Task: estimate the CCSD(T)//ωB97X-D3(BJ) result for gaseous As(NMe2) (name: (dimethylamido)arsenic) (remark: not checked against measurements).
Answer: anion vertical detachment energy 0.87 eV